Calculated properties

1. the aqueous cleavage of the Si-O bond of Si(OH)F2-OSi(OH)3 (a cluster model of SiO2) by HF with H3PO4, 3 further explicit waters, etchant at 1 mol/L, its parts already together, associative path: PBE0-D3(BJ)/SMD//B3LYP-D4 (remark: this method missed its lab check; in ωB97M-V/SMD it lies below a neighboring minimum, so is no barrier from that side) G_rel of the 2nd TS (H transfer, 25 °C, reference: reactants at infinite separation) 31.5 kJ/mol
2. aqueous cleavage of the Ge-Ge bond of Ge(OH)-Ge at a corner of a ten-atom cage cut from germanium and capped with H, as on a (111) face (a cluster model of germanium) by HF, 3 additional explicit water molecules, 1 M etchant, associative mechanism: PBE0-D3(BJ)/SMD//B3LYP-D4 (remark: this method missed its lab check; no saddle was found, so a constrained structure stands in for it) G(TS2) − G(separated reactants) for the Ge–Ge bond-breaking step at 25 °C 136.0 kJ/mol
3. rupture of the Si–Cl bond of the post-halogen-etch silicon model cluster Si(SiH₃)₃–Cl by HF(aq), 3 additional explicit water molecules, 1 M etchant, associative mechanism: r2SCAN-D4/SMD//B3LYP-D4 (remark: this method missed its lab check; no saddle was found, so a constrained structure stands in for it) G(TS2) − G(separated reactants) for the Si–Cl bond-breaking step at 25 °C 16.6 kJ/mol
4. SiH₂(OH)–GeH₃ + H2O (aqueous Si–Ge cleavage assisted by H₃PO₄, SiGe cluster model), 3 extra explicit H2O, [etchant] = 1 M, direct route, no adduct: ωB97M-V/C-PCM//B3LYP-D4 (remark: this method missed its lab check; in ωB97M-V/SMD it lies below a neighboring minimum, so is no barrier from that side) G_rel of the 2nd TS (H transfer, 25 °C, reference: reactants at infinite separation) 65.1 kJ/mol
5. aqueous Ge(SiH₃)₃-OH + HF + H₃O⁺ reaction (Ge–O cleavage, SiGe cluster model), extra explicit H2O: 3, etchant: 1 mol/L, preassociated, mechanism: associative: ωB97M-V/C-PCM//B3LYP-D4 (remark: this method missed its lab check; in ωB97M-V/SMD it lies below a neighboring minimum, so is no barrier from that side) G_rel of the 2nd TS (H transfer, 25 °C, reference: reactants at infinite separation) 3.0 kJ/mol